DFT results

Ho2 O4 Se1 Si1 (Pbcm, #57), at 300 K
functional: DFT-r2SCAN
phonon thermal conductivity in the a direction inside one 100 nm grain: 1.8 W/m-K
κ_L along b in a single 100 nm grain: 2.9 W/m-K
single-grain lattice thermal conductivity κ_l (c axis, 100 nm grain): 1.8 W/m-K